Formula & Symmetry & System & Functional & Result \\
\hline
AgBPbO4 & I-4 & - & DFT-r2SCAN & ΔHf -1.26 eV atom⁻¹ \\
Mo2RuIr5Al4 & I4/mmm, #139 & [100] axis strained uniaxially by +1.6% & DFT-HSE06 & cell volume per atom 13.7 Å³ per atom \\
Fr2MgH4 & I4/mmm, #139 & - & DFT-PBEsol & electron band mass 0.36 m0 \\
Mg2Zn2TeS3 & Cm, #8 & - & TPSSh & calculated band gap 2.03 eV \\